compound	case	functional	magnitude of the imaginary frequency [cm-1]	W-Si distance (additional bond between the two reactants) [Å]	W-Si Mayer bond order (additional bond between the two reactants)	total Hirshfeld charge on the first reactant's atoms [e]
transition state of the gas-phase ligand exchange WH2Cp2 + SiCl4 → WHCp2Cl + SiHCl3	S = 0 pathway	ωB97X-D3(BJ)	234	3.52	0.13	0.52